First-principles data

r2SCAN+rVV10 run on α-cristobalite SiO2(101) with 4.9 NH2 per nm², MoOCl4 adsorbed, 1.63 nm² cell (remark: not checked against measurements; the slab has a lower form; the surface is metastable, as it has a lower form) finished: E_ads of the molecule (negative = bound) = -1.28 eV
r2SCAN+rVV10 run on TiN(100) (clean surface), tris(cyclopentadienyl)lanthanum adsorbed on a full inhibitor layer of butanethiol (bound by BuSH → C4H9S* + ½ H2; 5.6 per nm²), supercell area of 1.78 nm² (remark: not checked against measurements; the reference layer relaxed to a lower form) finished: E_ads of the molecule (negative = bound) = -0.72 eV
ωB97M-V//r2SCAN+rVV10 run on amorphous HfO2 with 6.7 F per nm², tricarbonyl(trimethylenemethane)ruthenium adsorbed on a full inhibitor layer of butanethiol (bound by BuSH + F* → C4H9S* + HF; 4.2 per nm²), 1.19 nm² cell (remark: not checked against measurements; one patch of a glass that a learned potential made; the slab has a lower form) finished: E_ads of the molecule (negative = bound) = -0.76 eV
r2SCAN+rVV10 run on bare W(110), (tert-butyl)(dimethylamino)dimethylsilane adsorbed, 1.13 nm² cell finished: E_ads of the molecule (negative = bound) = -1.25 eV
r2SCAN+rVV10 run on clean ruthenium (0001) surface, bis(acetylacetonato)dicarbonylruthenium adsorbed on a full inhibitor layer of bis(dimethylamino)dimethylsilane (bound by SiMe2(NMe2)2 → SiC6H17N2* + ½ H2; 1.9 per nm²), supercell area of 1.57 nm² (remark: not checked against measurements) finished: E_ads of the molecule (negative = bound) = -0.78 eV